Simulation summary

1. Br/Ru(10-10) with 2.2 Br atoms nm⁻² adsorbed on the originally clean surface, reaction 1/2 Br2(g) → Br(surface), surface area of 0.92 nm² per cell: RPBE//r2SCAN+rVV10 (remark: r2SCAN+rVV10 missed its lab check; its electronic state is in doubt; r2SCAN+rVV10's magnetism here may be an artefact) average reaction energy from zero to this coverage -2.06 eV, mean reaction energy between 1.1 nm⁻² and this coverage -2.05 eV
2. the reaction MoO2(acac)2* → MoO(acac)2* + O* on Mo(321), acac: acetylacetonate: harmonic transition-state theory on optB88-vdW//rev-vdW-DF2 (remark: the same calculation in rev-vdW-DF2 missed its lab check on barriers; the barrier may be far too high, as the path may not begin at the reactant's lowest pose) log10 of the rate constant of the forward reaction in s⁻¹ at 200 °C 6.6, log10 of the rate constant of the forward reaction in s⁻¹ at 300 °C 7.9, log10 of the rate constant of the forward reaction in s⁻¹ at 400 °C 8.8, log10 of the reverse reaction rate per site in s⁻¹ at unit coverages and 300 °C -2.1
3. monoclinic zirconium(IV) oxide [P21/c, monoclinic], (Ta_Zr + Hf_Zr) complex, charge +1, atom: Ta with 7 O at 1.94 to 2.22 Å, part of the defect: PBEsol ΔSCF on r2SCAN geometries (remark: such values missed their lab check, which had only other elements; the frozen core may make Ta's shifts 10 to 20% too large) Ta 4f core-level binding energy shift relative to substitutional Ta on the Zr site in charge state +1 -0.01 eV
4. polar orthorhombic (Pca21) ZrO2 with Ca on 6.25% of the cation sites and Mo on 6.25% of the cation sites, 0 GPa, one Zr28Ca2Mo2O64 quasirandom supercell, spatially uniform +P to −P switching, tetragonal pathway: LDA (remark: the same calculation in r2SCAN+rVV10 missed its lab check; probably an upper bound; real films switch at far lower fields) intrinsic E_c from the steepest slope of the path (forward) 9.6 MV/cm, backward intrinsic coercive field (maximum-slope estimate from the switching path) 10.1 MV/cm
5. hafnium zirconate [Pc, monoclinic], (H_i + Ga_Hf) complex, polar orthorhombic phase, Hf and Zr in alternate (001) planes, charge -1, spin 1/2, about C1 symmetry, nucleus: Ga with 3 O at 1.87 to 1.99 Å and 1 H at 1.90 Å, part of the defect and with the most spin: HSE (remark: this charge is never the stable one; the isotropic part lacks core polarization) smallest-magnitude principal value of the ⁶⁹Ga hyperfine tensor 4599 MHz, gallium-69 hyperfine parameter along the principal axis of second-strongest coupling 4603 MHz, ⁶⁹Ga A-tensor eigenvalue of largest magnitude 4836 MHz
6. Zr(NEtMe)4 adsorbed on GaN(0001), with OH on three in four of the top Ga atoms and H2O on the rest, coverage 0.95 per nm², reacted: ZrC12H34N4 (with H2 from the surface, on O): HSE06-D3//r2SCAN+rVV10 (remark: not checked against measurements; the slab has an unscreened polarization field; the surface is metastable, as it has a lower form; other products may be lower) reactive adsorption energy from the gas (negative if exothermic) -2.14 eV
7. the gas-phase insertion Nb(CH3)3Cl2 + SiF2 → Nb(SiClF2)(CH3)3Cl: ωB97X-D3(BJ) ΔS_rxn at 298 K and 1 bar -175.9 J/(mol K), zero-point energy correction to the reaction enthalpy 7.6 kJ/mol
8. a-In-Ga-O (cation ratio In:Ga = 1:5), O atom (neighbours Ga at 1.88 Å (which has 4 O), Ga at 2.04 Å (4 O), Ga at 2.04 Å (4 O), In at 2.19 Å (6 O); 2.34 Å from the defect) at interstitial H (charge -1; as H on metal; nearest metals Ga at 1.6 Å, Ga at 1.9 Å, Ga at 2.6 Å, Ga at 2.9 Å and Ga at 3.0 Å): LAK ΔSCF on r2SCAN geometries (remark: not checked against measurements; a learned potential made the glass; usually not the lowest form at this charge; without the cell's charged background, about 0.2 eV higher per unit of positive charge) O 1s core-level shift (CLS) from the mean O binding energy in the pristine film 0.22 eV
9. InGaZnO4 with an amorphous structure, In atom (neighbours O at 2.11, 2.12, 2.19, 2.19 and 2.30 Å; nearest metal Zn at 3.09 Å; 4.18 Å from the defect) at an O vacancy with one H 2.7 Å away (charge 0; as H on metal; the missing O was bonded to 1 In, 1 Ga and 1 Zn; the metals nearest to the vacant site are In at 2.0 Å, Zn at 2.1 Å, Zn at 2.3 Å, Zn at 3.1 Å and In at 3.2 Å): LAK on r2SCAN geometries (remark: a learned potential made the glass; the structure isn't a minimum in HSE06; it may ionize in a larger cell; this form is never the stable one in HSE06) N_s↑ − N_s↓ in the atom's PAW sphere 0.004 electrons, p-projected spin density integrated over the atomic PAW sphere 0.001 electrons, d-projected spin population within the atomic PAW sphere 0.000 electrons
10. amorphous In-Ga oxide (In:Ga = 1:2), Ga atom (bonded to 4 O; 1.78 Å from the defect) at an O vacancy with one H 3.4 Å away (charge +1; as H on metal; the missing O was bonded to 1 In and 3 Ga; the metals nearest to the vacant site are Ga at 1.8 Å, Ga at 2.0 Å, Ga at 2.2 Å, In at 2.7 Å and Ga at 3.3 Å): r²SCAN (remark: such values missed their lab check; a learned potential made the glass) gallium-71 quadrupolar coupling C_Q 29.2 MHz, η (EFG) 0.88
11. Si(100)-p(2×2) buckled-dimer surface, adsorbate-free, reaction SiH(NMe2)3 → SiH(NMe2)2* + NMe2* (dissociative adsorption), in-plane supercell area of 1.18 nm²: RPBE//r2SCAN+rVV10 (remark: not checked against measurements) E(pre-reaction complex) − E(surface) − E(gas-phase reactant) 0.00 eV, ΔE_rxn relative to the separated reactants, best site found -1.29 eV
12. In2O3 with an amorphous structure, O atom (bonded to 3 In; 3.23 Å from the defect) at an O vacancy (charge 0; the missing O was bonded to 3 In; nearest metals In at 1.9 Å, In at 2.0 Å, In at 2.3 Å, In at 2.5 Å and In at 3.4 Å): LAK on r2SCAN geometries (remark: such values missed their lab check; a learned potential made the glass; it may ionize in a larger cell; includes a lasting rearrangement of the glass) ¹⁷O QCC (C_Q) 3.59 MHz
13. hydroxylated α-Al2O3(0001), with 15.3 bridging OH per nm², band of the bend of OH bonded to two Al and Ru (mixed with the bend of OH bonded to two Al; the 3rd highest in wavenumber of 3 such; 2 modes per cell) at the reacting site after the step O-H* + RuCp2 → O-Ru(C5H5)* + CpH, 1.4 nm² cell: r2SCAN+rVV10 (remark: not checked against measurements; the product may have lower forms) surface-normal component of the infrared intensity per cell 37 km/mol
14. monoclinic HfO2 [P21/c], Sc on Hf's site next to interstitial Cu, charge +1, spin 1/2, about C1 symmetry, nucleus: Hf with 7 O at 2.04 to 2.27 Å, 3.76 Å from the atom with the most spin: HSE (remark: hardly checked against measurements for such a metal; the isotropic part lacks core polarization) smallest-magnitude principal value of the ¹⁷⁷Hf hyperfine tensor 2.26 MHz, hafnium-177 hyperfine interaction tensor eigenvalue with the middle absolute value 2.30 MHz, ¹⁷⁷Hf principal hyperfine coupling constant (largest in magnitude) 4.42 MHz
15. interstitial hydrogen in amorphous tin zinc oxide (Sn:Zn = 1:2), sample #5, 154 atoms: r²SCAN (remark: a learned potential made the glass; the activation energy is too high, to judge by measurements on In-Ga-Zn oxides) effective long-range hopping barrier with the deepest site as energy zero, charge +1 1.14 eV
16. amorphous SiO2 with 4.1 OH groups/nm², C atom (in C6H16NSi; bonded to 3 H and C; one of 2 alike) of the adsorbed product of the step O-H* + SiMe3(NEt2) → O-SiMe2(NEt2)* + CH4, surface coverage 0.69 nm⁻²: r2SCAN ΔSCF on r2SCAN+rVV10 geometries (remark: not checked against measurements; one small patch, and a learned potential made the glass; the surface is metastable, as it has a lower form; the product may have lower forms) core-level C 1s binding-energy shift (relative to C bonded to 3 H and C in gaseous SiMe3(NEt2)) -0.18 eV
17. aqueous SiH3-H + NH2O⁻ reaction (Si-H bond broken), 1 M etchant, 3 more waters treated explicitly, associative channel: DLPNO-CCSD(T)/CBS//B3LYP-D4 plus ωB97M-V/SMD solvation (remark: this method missed its lab check; the change with temperature is unreliable) log10 of the pseudo-first-order Eyring rate constant per bond in s⁻¹ at 80 °C and 1 mol/L etchant 0.3
18. gaseous Ti(tBu)Cl3, name: (tert-butyl)trichlorotitanium: G0W0@ωB97X-D3(BJ)//ωB97X-D3(BJ) (remark: not checked against measurements) negative of the energy of occupied level 1 relative to vacuum, counted from the highest, degenerate levels grouped 9.6 eV, negative of the energy of occupied level 2 relative to vacuum, counted from the highest, degenerate levels grouped 11.4 eV, negative of the energy of occupied level 3 relative to vacuum, counted from the highest, degenerate levels grouped 11.8 eV, negative of the energy of occupied level 4 relative to vacuum, counted from the highest, degenerate levels grouped 12.3 eV, negative of the energy of occupied level 5 relative to vacuum, counted from the highest, degenerate levels grouped 12.5 eV, negative of the energy of occupied level 6 relative to vacuum, counted from the highest, degenerate levels grouped 12.5 eV
19. a-Ga-Zn-O (cation ratio Ga:Zn = 2:1), O atom (bonded to 2 Ga and 1 Zn; 3.94 Å from the defect) at interstitial H (charge -1; as a hydroxyl; nearest metals Zn at 2.3 Å, Ga at 2.4 Å, Ga at 2.5 Å, Zn at 2.6 Å and Ga at 3.3 Å): HSE06 on r2SCAN geometries (remark: such values missed their lab check; a learned potential made the glass; it may ionize in a larger cell; metals trap two of the electrons) ¹⁷O QCC (C_Q) 6.63 MHz
20. interstitial Be atom in organosilicate glass (SiCOH) with 25% CH2 bridges, mean over the most stable site of each cell: DD-PBE0 on r2SCAN geometries (remark: not checked against measurements; the glass is a bond-switching model) (0/2+) defect level above the top of the valence band 4.10 eV
21. rocksalt magnesium monoxide, (Ti_Mg + Na_Mg) complex, charge 0, spin 1/2, about Cs symmetry, nucleus: Ti with 6 O at 1.98 to 2.12 Å, part of the defect and with the most spin: DD-PBE0 on HSE06 geometries (remark: not checked against measurements) C_Q(⁴⁷Ti) 38.0 MHz
22. 3C-SiC [F-43m], Mn on Si's site, neutral, 3 unpaired electrons, 1e20 defects/cm³: r2SCAN + T-matrix and Boltzmann transport (remark: this method missed its lab check; leaves out scattering by the defect's spin or reorientation; rough, as its electronic state depends on the k-points; rough, as an atom is too loosely held to be harmonic; sensitive to a small gap between the defect's levels) reduction in lattice thermal conductivity at 300 K 84 %, increase in thermal resistivity at 300 K 11 m K/kW
23. bare iridium (111) substrate, band of the rock of CH2 bonded to two Ir (mixed with the in-plane vibration of H bonded to three Ir; one mode per cell) at the reacting site after the step Me* → CH2* + H* (earlier: Me is adsorbed alone), in-plane cell area of 1.0 nm²: r2SCAN+rVV10 (remark: other bonds also changed, which the equation doesn't show; the product may have lower forms) weight of the assigned motion in the band 74 %
24. missing indium atom near the interface of In0.5Ga0.5As coherently grown on InP(001), 0.8 Å from interface 1 on the InP side, at a site with 2 As and 2 P nearest neighbours: r²SCAN (remark: one site in one model; a metastable level in HSE06; a broken-symmetry spin state; the same calculation in HSE06 missed its lab check) (-1/-2) charge transition level above the VBM of In0.5Ga0.5As 0.02 eV